DFT results

According to rev-vdW-DF2, surface decomposition of WO2Cl2* to WOCl2* + O* on the Si termination of tetragonal-phase WSi2(112) (remark: an earlier saddle may be higher; it probably has a faster way to split) has a W-O distance in the transition state (breaking bond) of 3.08 Å, a magnitude of the transition state's imaginary frequency (rigid slab) of 55 cm-1, a net Bader charge on the adsorbate in the transition state of -2.47 e and a zero-point correction to the forward barrier of -0.02 eV.